Relaxed structures from a DFT study of the recoil ejection of HfCl from the surface of aminated monoclinic HfO2(001), with 3.8 bridging NH2 and 3.8 bridging OH per nm², then modified (NH2 replaced by Cl: 0.9 per nm²)

They can include metastable forms, forms that only their symmetry keeps from distorting, and reference structures, such as a clean host or a free molecule. Many lattices were held, and may come from another functional. Learned potentials proposed many of the starting structures, and made any amorphous part.

A slab (1 Cl, 22 H, 32 Hf, 7 N and 64 O atoms), relaxed in r2SCAN with the first 40 atoms held:
126
Lattice="10.179 0 0 0 10.3684 0 0 0 27" pbc="T T F"
H 9.373 1.047 2
H 4.284 1.05 2.001
H 4.287 6.232 2
H 9.374 6.232 2.001
H 3.098 2.048 2.49
H 8.188 2.046 2.488
H 3.101 7.231 2.486
H 8.187 7.23 2.488
N 3.767 1.36 2.815
N 8.857 1.359 2.814
N 3.769 6.543 2.813
N 8.856 6.543 2.815
O 4.429 3.962 3.258
O 9.518 3.962 3.258
O 4.428 9.146 3.258
O 9.518 9.146 3.258
H 0.518 0.019 3.366
H 5.608 0.019 3.365
H 0.519 5.203 3.365
H 5.607 5.203 3.369
O 1.145 0.739 3.639
O 6.234 0.739 3.64
O 1.146 5.925 3.638
O 6.234 5.923 3.642
Hf 2.993 4.974 4.156
Hf 8.082 4.974 4.157
Hf 2.992 10.159 4.157
Hf 8.082 10.158 4.157
Hf 5.071 2.413 4.382
Hf 10.161 2.412 4.382
Hf 5.071 7.597 4.382
Hf 10.16 7.596 4.382
O 1.775 3.385 4.637
O 6.864 3.384 4.637
O 1.775 8.568 4.637
O 6.864 8.569 4.637
O 3.574 1.24 5.471
O 8.664 1.239 5.47
O 3.574 6.424 5.47
O 8.663 6.423 5.471
O 4.027 3.899 5.79
O 9.115 3.9 5.787
O 4.031 9.078 5.768
O 9.119 9.077 5.774
O 0.79 1.684 6.303
O 5.879 1.679 6.299
O 0.786 6.865 6.302
O 5.879 6.86 6.305
Hf 7.536 2.783 6.646
Hf 2.462 7.954 6.647
Hf 2.449 2.786 6.655
Hf 7.553 7.949 6.65
Hf 4.699 0.226 7.093
Hf 9.799 0.225 7.096
Hf 4.705 5.417 7.114
Hf 9.796 5.419 7.11
O 1.313 4.295 7.367
O 6.395 4.283 7.381
O 1.314 9.472 7.36
O 6.399 9.468 7.359
O 3.116 1.331 8.05
O 8.21 1.34 8.038
O 3.145 6.518 8.033
O 8.235 6.518 8.041
O 3.628 9.034 8.318
O 8.713 9.038 8.337
O 3.583 3.833 8.385
O 8.672 3.844 8.374
O 0.337 0.894 8.957
O 5.425 0.889 8.953
O 0.406 6.113 8.95
O 5.494 6.11 8.959
Hf 7.137 10.133 9.242
Hf 7.134 4.944 9.283
Hf 2.065 4.959 9.276
Hf 2.061 10.133 9.262
Hf 4.191 2.309 9.739
Hf 9.291 2.341 9.7
Hf 4.339 7.631 9.708
Hf 9.442 7.616 9.709
O 0.759 3.53 9.975
O 5.843 3.512 9.999
O 0.954 8.673 10.024
O 6.057 8.675 10.045
O 2.552 1.256 10.631
O 7.661 1.262 10.598
O 2.867 6.413 10.58
O 7.927 6.421 10.594
O 3.358 9.1 10.931
O 8.177 3.912 11.045
O 8.433 9.104 10.982
O 3.088 3.917 11.052
O 4.892 1.598 11.628
O 10.01 1.617 11.61
O 0.072 6.894 11.625
O 5.174 6.897 11.648
Hf 6.454 2.841 11.896
Hf 1.401 2.879 11.878
Hf 6.935 7.802 11.864
Hf 1.845 7.853 11.875
Hf 8.529 0.415 12.316
Hf 3.942 5.401 12.275
Hf 9.037 5.391 12.267
Hf 3.31 0.358 12.444
O 0.503 4.35 12.776
O 5.609 4.347 12.775
O 1.753 9.531 12.896
O 6.95 9.522 12.994
O 7.554 1.827 13.221
O 2.398 1.876 13.248
O 2.803 6.731 13.167
O 7.92 6.754 13.185
H 6.26 9.821 13.631
H 0.5 9.921 13.874
H 3.225 3.316 14.209
H 8.279 3.322 14.189
N 3.281 4.341 14.249
N 8.325 4.347 14.234
N 9.695 10.143 14.181
H 7.391 4.699 14.44
H 2.362 4.705 14.496
Cl 4.523 10.139 14.51
H 9.292 9.304 14.601
H 9.728 0.489 14.906
H 3.938 4.611 14.977
H 8.95 4.627 14.986
